Calculations on the hexagonal ZrAuGa (10-12) surface (P-6m2) with DFT (r2SCAN) yield a surface energy of 1.59 J/m².
Calculations on the monoclinic Pa3Au4Zn2 (40-1) surface (C2/m) with r2SCAN+rVV10 yield a surface energy of 1.69 J/m².
Calculations on the (10-10) surface of Mg7Sn (P-6m2) with DFT (r2SCAN) yield a surface energy of 0.61 J/m².
With DFT (r2SCAN), we obtain for the orthorhombic ScGe (010) surface (Cmcm) a surface energy of 1.08 J/m².
With DFT (r2SCAN), we obtain for the (221) surface of Nb3In (Pm-3n) a surface energy of 2.08 J/m².
With r2SCAN+rVV10, we obtain for the (112) surface of SmNi2Sb2 (P4/nmm) (no spin) a surface energy of 1.09 J/m².
Calculations on the orthorhombic LuOs2Al10 (100) surface (Cmcm) with DFT (r2SCAN) yield a surface energy of 1.41 J/m².
Calculations on the orthorhombic Hf2O (011) surface (Pnnm) with DFT (r2SCAN) yield a surface energy of 1.91 J/m².
With DFT (r2SCAN), we obtain for the FeSi-type RuGe (110) surface a surface energy of 1.81 J/m².
With DFT (r2SCAN), we obtain for the rhombohedral Mg3MnNi8 (0001) surface (R3m) a surface energy of 1.85 J/m².
Calculations on the rhombohedral ScPd4Al3 (11-20) surface (R-3m) with DFT (r2SCAN) yield a surface energy of 1.30 J/m².
Calculations on the tetragonal Pd4Cu3Al2 (118) surface (I4/mmm) with DFT (r2SCAN) yield a surface energy of 1.73 J/m².
With DFT (r2SCAN), we obtain for the hexagonal Ru2B3 (10-13) surface (P6_3/mmc) a surface energy of 2.88 J/m².
With DFT (r2SCAN), we obtain for the cubic PtInGe (111) surface (F-43m) a surface energy of 0.83 J/m².
With DFT (r2SCAN), we obtain for the (310) surface of AsHS2 (Cc) a surface energy of 0.06 J/m².
With DFT (r2SCAN), we obtain for the hexagonal Zr2Fe3Ge (10-10) surface (P6_3/mmc) a surface energy of 2.24 J/m².